Computed values

When ordered Mg$_{0.25}$Zn$_{0.75}$O (P3m1) (+1.6% biaxial strain parallel to (0001), zero out-of-plane strain) is calculated with PBEsol+D3, the hole conductivity effective mass (directional harmonic mean) is 0.655 m₀, the energy relative to the unstrained structure is 6.003 meV/atom and the average in-plane stress (tensile positive) is 4.921 GPa.
When HfSi$_3$O$_8$ (C2/m) is calculated with DFT-PBEsol, the hole conductivity effective mass (directional harmonic mean) is 1.528 m₀.
When LuScSi2O7 (C2) (on the lattice of YLuSi2O7) is calculated with DFT-PBE (remark: doubtful), the hole conductivity effective mass (directional harmonic mean) is 2.646 m₀.
When B$_3$NP$_2$ (Imm2) (under biaxial strain of +2% in the (100) plane) is calculated with DFT (LDA), the hole conductivity effective mass (directional harmonic mean) is 0.299 m₀.
We ran DFT-PBEsol on CdZnSSe (Pmm2) and found that its hole conductivity effective mass (directional harmonic mean) is 0.235 m₀.
When GeSi2N4 (Cc) (-2% biaxial strain in the (001) plane) is calculated with DFT-PBEsol (remark: doubtful), the hole conductivity effective mass (directional harmonic mean) is 1.259 m₀.
When WMoSe$_2$Te$_2$ (P$\bar{6}$m2) (+1.5% [1$\bar{1}$00] uniaxial strain) is calculated with PBE+rVV10L (remark: doubtful), the hole conductivity effective mass (directional harmonic mean) is 0.876 m₀.
We ran rev-vdW-DF2 on ScGe$_2$SbTe$_5$ (P3m1) and found that its hole conductivity effective mass (directional harmonic mean) is 0.128 m₀.